Computed values

* cubic PtS (Fm-3m): GFN1-xTB (tight binding) calculated band gap 0.00 eV; vs measured: PtS (tetragonal, B17, P42/mmc): optical gap 0.8 eV (polycrystal)
* YNi2In (P63/mmc), (10-10) surface, 11.3 Å film: HSE12s calculated band gap 0.00 eV
* rhombohedral TiW6 (11-20) (R-3), 11.8 Å thick: DFT (PBEsol) calculated band gap 0.00 eV
* rhombohedral AgCl (11-20) (R3m), 10.4 Å thick: HSE06 hybrid DFT calculated band gap 2.85 eV; vs measured: bulk AgCl (Fm-3m): band gap 3.2 eV (298 K)
* monoclinic LaPbO2Cl (010) (P2_1/m), 8.2 Å thick: HSE12 calculated band gap 4.39 eV
* Pt3Ag2, (0001) film, about 12 Å thick: HSE06 hybrid DFT calculated band gap 0.00 eV
* hexagonal BaO (10-10) (P6_3/mmc), 7.8 Å thick: HSEsol calculated band gap 2.69 eV; vs measured: bulk BaO (rocksalt, Fm-3m): band gap 4.0 eV
* tetragonal Nb2Ni (101) (I4/mcm), 11.4 Å thick: HSE06 hybrid DFT calculated band gap 0.00 eV
* Sc2HfIn (P4/mmm), (110) surface, 9.2 Å film: r2SCAN meta-GGA calculated band gap 0.00 eV
* RuIr5 (Cmmm), (100) surface, 3.8 Å film: HSE06 hybrid DFT calculated band gap 0.00 eV
* ZnSn2Bi (R3m), (11-20) surface, 8.7 Å film: r2SCAN meta-GGA calculated band gap 0.00 eV
* monoclinic Ti3V2N4 (110) (C2/m), 11.1 Å thick: HSE12s calculated band gap 0.00 eV
* BeCdSe2 (Pmn21), (100) surface, 9.7 Å film: HISS calculated band gap 3.39 eV
* tetragonal Ag2Zn2Sn (101) (P4/mbm), 10.7 Å thick: HSE12s calculated band gap 0.00 eV
* monoclinic Nb2VC2 (001) (C2/m), 16.5 Å thick: DFT (PBEsol) calculated band gap 0.00 eV
* CsReCl6, (11-20) film, about 14 Å thick (on the ordered crystal's own axes), with Br for the outermost Cl: r2SCAN meta-GGA calculated band gap 0.00 eV